Q: What does LDA give for an AsPSiZn(11-20) slab (space group R3m, No. 160) (3.8 Å thick film)?
A: The ionization energy is 5.9 eV.